Within r²SCAN+rVV10, a free-standing Hf0.5Zr0.5O2 slab (parent phase: polar orthorhombic Pca21, orientation: (001), cation layers: 8) (c-axis polarization, plane-by-plane Hf/Zr alternation, 1 extra F⁻ on the + surface and as many F in place of O on the − surface per 26 Å² cell) (remark: not checked against measurements) is found to have an effective coordination number in cation layer 1 (counted from the polarization's positive face) of 5.3, an effective coordination number in cation layer 2 (counted from the polarization's positive face) of 6.9, an effective coordination number in cation layer 3 (counted from the polarization's positive face) of 6.8, an effective coordination number in cation layer 4 (counted from the polarization's positive face) of 6.8, an effective coordination number in cation layer 5 (counted from the polarization's positive face) of 6.8 and an effective coordination number in cation layer 6 (counted from the polarization's positive face) of 6.8.

a freestanding (001)-oriented monoclinic HfO2 (P21/c) thin film with a thickness of 4 cation layers (uncovered surfaces) was studied in r²SCAN+rVV10 (remark: not checked against measurements), where its effective coordination number in cation layer 1 (counted from the surface, mean of both faces) equals 4.8 and its effective coordination number in cation layer 2 (counted from the surface, mean of both faces) equals 6.1.

a freestanding (-111)-oriented monoclinic ZrO2 (P21/c) thin film with a thickness of 5 cation layers (uncovered surfaces, 1×2 periodic cell) was studied in r²SCAN+rVV10 (remark: not checked against measurements), where its effective coordination number in cation layer 1 (counted from the surface, mean of both faces) equals 5.8, its effective coordination number in cation layer 2 (counted from the surface, mean of both faces) equals 6.8 and its effective coordination number in cation layer 3 (counted from the surface, mean of both faces) equals 6.7.

Within r²SCAN+rVV10, a free-standing (100) film of 8 cation layers cut from body-centred tetragonal (P42/mnm) ZnO (Miller indices referred to a 5.5 × 5.5 × 3.3 Å cell, clean surface) (remark: not checked against measurements) is found to have an effective coordination number in cation layer 1 (counted from the surface, mean of both faces) of 3.4, an effective coordination number in cation layer 2 (counted from the surface, mean of both faces) of 3.9, an effective coordination number in cation layer 3 (counted from the surface, mean of both faces) of 4.0 and an effective coordination number in cation layer 4 (counted from the surface, mean of both faces) of 4.0.